DFT results

With DFT (r2SCAN), we obtain for Ga3Ag2Ba2 [C2/m, no. 12] a (ρλ)_max (worst transport axis) of 25.0 ×10⁻¹⁶ Ω m².
With r²SCAN+rVV10, we obtain for Bi2Zr2Ba [I4/mmm, no. 139] a (ρλ)_max (worst transport axis) of 64.1 ×10⁻¹⁶ Ω m².
Calculations on TaCoZn2 [P4mm] with DFT (r2SCAN) yield a (ρλ)_max (worst transport axis) of 20.4 ×10⁻¹⁶ Ω m².
Calculations on NiTi2P5 [Pnma, no. 62] with DFT (r2SCAN) yield a (ρλ)_max (worst transport axis) of 76.4 ×10⁻¹⁶ Ω m².
With DFT (r2SCAN), we obtain for Ni10YLa [Pmmm, no. 47] a (ρλ)_max (worst transport axis) of 14.7 ×10⁻¹⁶ Ω m² and a charge-current spin polarization Pj of 9 %.
With DFT (r2SCAN), we obtain for LaNiN [P42/mmc] a (ρλ)_max (worst transport axis) of 47.9 ×10⁻¹⁶ Ω m².
Calculations on GaZr4PN2 [P-6m2, no. 187] with DFT (r2SCAN) yield a (ρλ)_max (worst transport axis) of 33.8 ×10⁻¹⁶ Ω m².
With DFT (r2SCAN), we obtain for Mg2Pd3Sb2 [R3m] a (ρλ)_max (worst transport axis) of 14.0 ×10⁻¹⁶ Ω m².
Calculations on La2C2F [C2/c, no. 15] with DFT (r2SCAN) yield a (ρλ)_max (worst transport axis) of 470 ×10⁻¹⁶ Ω m².
With DFT (r2SCAN), we obtain for Pt9Y2Sb [P4/mmm, no. 123] a (ρλ)_max (worst transport axis) of 23.5 ×10⁻¹⁶ Ω m².
With DFT (r2SCAN), we obtain for Nb2ZrC2 [Immm, no. 71] a (ρλ)_max (worst transport axis) of 37.7 ×10⁻¹⁶ Ω m².
With DFT (r2SCAN), we obtain for SrIr [Cmcm] a (ρλ)_max (worst transport axis) of 36.2 ×10⁻¹⁶ Ω m².